{"formula": "amorphous-phase InGaZnO4", "case": "O atom (bonded to 1 In, 2 Ga and 1 Zn; 2.61 Å from the defect) at an O vacancy holding one H (charge -1; as H on metal; the missing O was bonded to 3 In and 1 Zn; nearest metals Zn at 1.7 Å, In at 2.0 Å, In at 2.3 Å, In at 2.3 Å and Zn at 3.0 Å)", "xc": "LAK on r²SCAN geometries", "remark": "such values missed their lab check; a learned potential made the glass; it may ionize in a larger cell; metals trap two of the electrons, and in HSE06 such forms are almost never as stable as charge +1", "¹⁷O quadrupolar coupling constant C_Q [MHz]": 0.93}
{"formula": "amorphous 1:3:2 indium-gallium-zinc oxide", "case": "O atom (bonded to 2 In, 1 Ga and 1 Zn; 3.35 Å from the defect) at interstitial H (charge -1; as a hydroxyl; nearest metals Zn at 2.6 Å, Ga at 2.6 Å, Ga at 2.7 Å, In at 3.3 Å and In at 3.3 Å)", "xc": "HSE06 on r²SCAN geometries", "remark": "such values missed their lab check; a learned potential made the glass; metals trap two of the electrons, and in HSE06 such forms are almost never as stable as charge +1", "¹⁷O quadrupolar coupling constant C_Q [MHz]": 4.26}
{"formula": "amorphous 5:1:3 indium-gallium-zinc oxide", "case": "O atom (bonded to 3 In and 1 Zn; 3.44 Å from the defect) at an O vacancy (charge +2; the missing O was bonded to 1 Ga and 2 Zn; nearest metals Zn at 2.4 Å, Zn at 2.5 Å, Ga at 2.7 Å, In at 2.9 Å and Ga at 3.4 Å)", "xc": "LAK on r²SCAN geometries", "remark": "such values missed their lab check; a learned potential made the glass", "¹⁷O quadrupolar coupling constant C_Q [MHz]": 2.37}
{"formula": "amorphous In-Ga-Zn oxide (In:Ga:Zn = 3:1:1)", "case": "O atom (bonded to 2 In and 2 Zn at 2.06 to 2.17 Å), defect-free, quenched sample 4", "xc": "HSE06 on r²SCAN geometries", "remark": "such values missed their lab check; a learned potential made the glass", "¹⁷O quadrupolar coupling constant C_Q [MHz]": 3.62}
{"formula": "amorphous 3:1:2 indium-gallium-zinc oxide", "case": "O atom (bonded to 2 In and 1 Ga; to 2 In, 1 Ga and 1 Zn without the defect; 3.48 Å from the defect) at an O vacancy (charge +2; the missing O was bonded to 1 In, 1 Ga and 2 Zn; nearest metals Zn at 2.0 Å, Zn at 2.3 Å, In at 2.6 Å, Ga at 2.6 Å and In at 3.3 Å)", "xc": "HSE06 on r²SCAN geometries", "remark": "such values missed their lab check; a learned potential made the glass", "¹⁷O quadrupolar coupling constant C_Q [MHz]": 5.20}
{"formula": "amorphous Ga-Zn mixed oxide with a molar Ga-to-Zn ratio of 2:1", "case": "O atom (neighbours Ga at 1.79 Å (which has 4 O), Ga at 1.82 Å (5 O); 3.53 Å from the defect) at an O vacancy holding one H (charge -1; as H on metal; the missing O was bonded to 2 Ga and 2 Zn; nearest metals Ga at 1.1 Å, Ga at 1.7 Å, Zn at 2.5 Å, Ga at 3.2 Å and Zn at 3.4 Å)", "xc": "LAK on r²SCAN geometries", "remark": "such values missed their lab check; a learned potential made the glass; metals trap two of the electrons, and in HSE06 such forms are almost never as stable as charge +1; includes a lasting rearrangement of the glass", "¹⁷O quadrupolar coupling constant C_Q [MHz]": -4.32, "asymmetry ηQ of the quadrupole coupling tensor": 0.78}
{"formula": "amorphous 4:2:3 indium-gallium-zinc oxide", "case": "O atom (bonded to 1 In, 1 Ga and 2 Zn; 3.99 Å from the defect) at an O vacancy holding one H (charge -1; as H on metal; the missing O was bonded to 3 In and 1 Zn; nearest metals In at 2.2 Å, In at 2.2 Å, Zn at 2.3 Å, In at 2.3 Å and Ga at 3.2 Å)", "xc": "LAK on r²SCAN geometries", "remark": "such values missed their lab check; a learned potential made the glass; it may ionize in a larger cell; metals trap two of the electrons, and in HSE06 such forms are almost never as stable as charge +1", "¹⁷O quadrupolar coupling constant C_Q [MHz]": 3.46}
{"formula": "amorphous Ga-Zn mixed oxide with a molar Ga-to-Zn ratio of 5:1", "case": "O atom (bonded to 2 Ga and 1 Zn; 2.77 Å from the defect) at an O vacancy (charge 0; the missing O was bonded to 2 Ga and 2 Zn; nearest metals Zn at 1.6 Å, Ga at 1.6 Å, Zn at 2.2 Å, Ga at 2.3 Å and Ga at 3.2 Å)", "xc": "DFT (r2SCAN)", "remark": "such values missed their lab check; a learned potential made the glass", "¹⁷O quadrupolar coupling constant C_Q [MHz]": 5.70, "asymmetry ηQ of the quadrupole coupling tensor": 0.63}
{"formula": "amorphous 4:1:1 indium-gallium-zinc oxide", "case": "O atom (bonded to 3 In and 1 Ga; 3.79 Å from the defect) at an O vacancy (charge +2; the missing O was bonded to 2 In and 2 Ga; nearest metals Ga at 2.2 Å, In at 2.3 Å, In at 2.5 Å, Ga at 2.8 Å and Zn at 3.3 Å)", "xc": "HSE06 on r²SCAN geometries", "remark": "such values missed their lab check; a learned potential made the glass; includes a lasting rearrangement of the glass", "¹⁷O quadrupolar coupling constant C_Q [MHz]": -2.22}
{"formula": "amorphous 10:1:1 indium-gallium-zinc oxide", "case": "O atom (bonded to 2 In and 1 Ga; 2.78 Å from the defect) at an O vacancy holding one H (charge -1; as H on metal; the missing O was bonded to 3 In; nearest metals In at 2.1 Å, In at 2.1 Å, In at 3.1 Å, In at 3.6 Å and Ga at 3.7 Å)", "xc": "DFT (r2SCAN)", "remark": "such values missed their lab check; a learned potential made the glass; it may ionize in a larger cell; metals trap two of the electrons, and in HSE06 such forms are almost never as stable as charge +1; includes a lasting rearrangement of the glass", "¹⁷O quadrupolar coupling constant C_Q [MHz]": 5.62, "asymmetry ηQ of the quadrupole coupling tensor": 0.49}
{"formula": "amorphous In-Ga-Zn oxide (In:Ga:Zn = 2:2:1)", "case": "O atom (bonded to 3 In and 1 Zn at 2.05 to 2.18 Å), defect-free, quenched sample 8", "xc": "r²SCAN with semicore states", "remark": "such values missed their lab check; a learned potential made the glass", "¹⁷O quadrupolar coupling constant C_Q [MHz]": -2.18}
{"formula": "amorphous 2:1:1 indium-gallium-zinc oxide", "case": "O atom (bonded to 4 In at 2.15 to 2.47 Å), undefected host, quenched structure no. 7", "xc": "DFT (r2SCAN)", "remark": "such values missed their lab check; a learned potential made the glass", "¹⁷O quadrupolar coupling constant C_Q [MHz]": -1.50, "asymmetry ηQ of the quadrupole coupling tensor": 0.43}